Calculated properties

We ran r2SCAN on Ni at the coincidence-type interphase boundary between (111)-oriented Cu and (0001)-oriented, Ta-terminated trigonal Ta₂N (1 solute per 0.72 nm², 13:9 surface unit cell match, twist angle 13.9°, Ta₂N strain -1.2% and -1.2%) (remark: not checked against measurements; an idealized interface, with no sites tried inside the Ta2N) and found that its E_seg,min (from a bulk Cu substitutional site, negative if bound) is -0.26 eV. When S on C's site at the Si core of the 30° Shockley partial in SiC in F-43m (Burgers vector 1/6⟨112⟩, line along ⟨110⟩, glide plane (111), core structure: glide set, with its core atoms paired along the line, one defect per 12.3 Å of line) is calculated with HSE06 on r2SCAN geometries (remark: the same calculation in r2SCAN missed its lab check in Si), the dislocation binding energy of the defect with charge +2, positive if attractive is 0.79 eV. We ran HSE06 on a nearest-neighbor Ge_Y–N_O pair in bixbyite Y₂O₃ (charge +1, spin 1/2, on the Y site with 6 O at a mean 2.28 Å, about C1 symmetry, nucleus: O with 3 Y at 2.18 to 2.22 Å, 2.75 Å from the atom with the most spin) and found that its ¹⁷O A-tensor eigenvalue of smallest magnitude is -6.29 MHz, its intermediate-magnitude principal value of the ¹⁷O hyperfine tensor is -6.38 MHz, its principal component of A(¹⁷O) with the largest absolute value is -43.2 MHz and its core-polarization contribution to the ¹⁷O isotropic hyperfine coupling constant is 10.4 MHz. We ran rev-vdW-DF2//r2SCAN+rVV10 on the reaction ZrH3* + F* + SiH4(g) → ZrH4* + SiH3F(g) at a top Zr atom (originally bonded to 6 F; already out on the surface, 6.4 Å from its lattice site) on F-terminated m-ZrO₂(1̄11) (18.0 F nm⁻²) (with surface reconstruction, 1.33 nm² surface cell) (remark: not checked against measurements; includes a rearrangement of the surface; the surface has many rebuilt forms, and lower ones may exist; the surface is metastable, as it has a lower form) and found that its ΔE_uptake of the ligand is 0.99 eV. When Nᵢ in wurtzite AlN in #186 (net magnetization 1 μB (q = 0), 0 μB (q = -1)) is calculated with HSE06 (remark: other motions may carry the capture; such barriers missed their lab check, and real ones can be far lower), the E_b (Marcus), electron capture, q = 0 is 0.52 eV. When a nearest-neighbor In_Ga–Sn_Ga pair in wurtzite GaN (q = +1) is calculated with r2SCAN, the Bader charge on a single N atom at 1.3 Å from the defect centre is -1.59 e, the Bader charge on a single N atom at 2.2 Å from the defect centre is -1.60 e, the ⟨q_Bader⟩ over 2 N atoms at 2.6 Å from the defect centre is -1.60 e, the ⟨q_Bader⟩ over 2 N atoms at 3.2 Å from the defect centre is -1.60 e, the Bader charge on a single N atom at 3.6 Å from the defect centre is -1.60 e and the ⟨q_Bader⟩ over 2 Ga atoms at 3.6 Å from the defect centre is 1.62 e. We ran PBEsol (partly with r2SCAN force constants) + T-matrix on Al_In in bixbyite In₂O₃ (+2 charge state, on the S₆ indium site) (remark: not checked against measurements; the defect's scattering is probably a little low; a charged defect's resonance can depend on the cell's size; rough, as an atom is too loosely held to be harmonic) and found that its minimum resonant phonon-scattering frequency, sharp or broad, from the phase shifts δ(ω) is 2.0 THz. When a primary O recoil in HfO₂ (m-phase (baddeleyite), a < b < c, β = 99°, 4 hafnium neighbours, supercell of 192 atoms at 0 K, launched along [-0.2 -0.29 -1], 33° from pointing at a bonded neighbour, closest approach of the path line 0.9 Å to the O atom 2.5 Å ahead) is calculated with r2SCAN molecular dynamics (remark: this method missed its lab check in oxides; from the kinematics of one head-on collision with a free atom), the kinematic threshold energy E_th of incident Xe ions for any lasting lattice damage is 106 eV and the knock-on threshold E_th (incident electron energy, any stable defect) is 242 keV.